{"formula": "SiCl₂N(CH₃)₂(ads) → N(CH₃)₂(ads) + SiCl₂(ads) on HfSi(210) (Si termination, cell axes b < c < a)", "xc": "harmonic transition-state theory on RPBE//rev-vdW-DF2", "log10 of the forward rate constant in s⁻¹ (200 °C)": 7.8, "log10 of the forward rate constant in s⁻¹ (300 °C)": 8.8, "log10 of the forward rate constant in s⁻¹ (400 °C)": 9.5, "log10 of the backward rate constant in s⁻¹ (300 °C, per site at unit coverages)": 9.1}
{"formula": "the reaction CH3OH* → CH3* + OH* on Co/Si-terminated CoSi2(110)", "xc": "harmonic transition-state theory on rev-vdW-DF2", "remark": "this method missed its lab check on barriers", "log10 of the forward rate constant in s⁻¹ (200 °C)": 2.9, "log10 of the forward rate constant in s⁻¹ (300 °C)": 4.9, "log10 of the forward rate constant in s⁻¹ (400 °C)": 6.3, "log10 of the backward rate constant in s⁻¹ (300 °C, per site at unit coverages)": -7.3, "log10 of the reaction probability per collision from the gas (300 °C)": -6.0}
{"formula": "reaction Hf(NH2)CpCl2* → Hf(NH2)Cl2* + (Cp)* on Hf/N-terminated HfN(100)", "xc": "harmonic transition-state theory on optB88-vdW//rev-vdW-DF2", "remark": "the same calculation in rev-vdW-DF2 missed its lab check on barriers; close to its periodic image, so may depend on the cell's size", "log10 of the forward rate constant in s⁻¹ (200 °C)": 6.2, "log10 of the forward rate constant in s⁻¹ (300 °C)": 7.6, "log10 of the forward rate constant in s⁻¹ (400 °C)": 8.6, "log10 of the backward rate constant in s⁻¹ (300 °C, per site at unit coverages)": 10.1}
{"formula": "Mo(PF₃)₆* → Mo(PF₃)₅* + PF₃* on Mo(110) precovered with 4.6 H atoms/nm²", "case": "supercell area of 1.75 nm²", "xc": "harmonic transition-state theory on optB88-vdW//rev-vdW-DF2", "remark": "the same calculation in rev-vdW-DF2 missed its lab check on clean surfaces' barriers; a ligand is bound by another atom than usual; only an estimate, as no saddle converged; may be too fast, as any rise to the separated fragments isn't counted", "log10 of the forward rate constant in s⁻¹ (200 °C)": 9.4, "log10 of the forward rate constant in s⁻¹ (300 °C)": 9.8, "log10 of the forward rate constant in s⁻¹ (400 °C)": 10.1}
{"formula": "reaction Rh(acac)(CO)2* → Rh(CH3C(O)CHC(CH2)O)(CO)2* + H* on Rh(211) precovered with 11.2 H per nm²", "case": "1.78 nm² cell, acac: acetylacetonate", "xc": "harmonic transition-state theory on optB88-vdW//rev-vdW-DF2", "remark": "the same calculation in rev-vdW-DF2 missed its lab check on clean surfaces' barriers; the barrier may be too high, as the path starts above the reactants' lowest state; may be too fast, as any rise to the separated fragments isn't counted", "log10 of the forward rate constant in s⁻¹ (200 °C)": 3.7, "log10 of the forward rate constant in s⁻¹ (300 °C)": 5.1, "log10 of the forward rate constant in s⁻¹ (400 °C)": 6.2, "log10 of the reaction probability per collision from the gas (300 °C, if the layer doesn't block it)": 0.0}
{"formula": "bond-breaking step IrCl₃* → IrCl₂* + Cl* on boron-precovered iridium (111), 21.3 B nm⁻²", "case": "supercell area of 1.03 nm²", "xc": "harmonic transition-state theory on rev-vdW-DF2", "remark": "this method missed its lab check on clean surfaces' barriers; the surface itself rearranges; it may split as it lands; the barrier may be too high, as the path starts above the reactants' lowest state; the saddle has no imaginary mode on a rigid slab; the search may have missed a lower arrangement of the layer; may be too fast, as any rise to the separated fragments isn't counted", "log10 of the forward rate constant in s⁻¹ (200 °C)": 8.0, "log10 of the forward rate constant in s⁻¹ (300 °C)": 8.7, "log10 of the forward rate constant in s⁻¹ (400 °C)": 9.3}
{"formula": "dissociation of adsorbed CH₃CHCH₂N(CH₃)CH₃ into adsorbed CH₃CHCHN(CH₃)CH₃ and H on Ni/Si-terminated NiSi(010) (b < a < c setting)", "xc": "harmonic transition-state theory on r2SCAN+rVV10//rev-vdW-DF2", "remark": "the same calculation in rev-vdW-DF2 missed its lab check on barriers; a much lower path may exist", "log10 of the forward rate constant in s⁻¹ (200 °C)": 1.2, "log10 of the forward rate constant in s⁻¹ (300 °C)": 3.6, "log10 of the forward rate constant in s⁻¹ (400 °C)": 5.2, "log10 of the backward rate constant in s⁻¹ (300 °C, per site at unit coverages)": 3.7}
{"formula": "reaction AlH(CH3)2* → AlH(CH3)* + CH3* on Al-terminated RuAl(100) precovered with 3.1 (Cp) per nm²", "case": "supercell area of 1.61 nm²", "xc": "harmonic transition-state theory on optB88-vdW//rev-vdW-DF2", "remark": "the same calculation in rev-vdW-DF2 missed its lab check on clean surfaces' barriers; an adsorbed state may be short-lived; no saddle, and the path may rise further", "log10 of the forward rate constant in s⁻¹ (200 °C)": 4.2, "log10 of the forward rate constant in s⁻¹ (300 °C)": 5.4, "log10 of the forward rate constant in s⁻¹ (400 °C)": 6.3}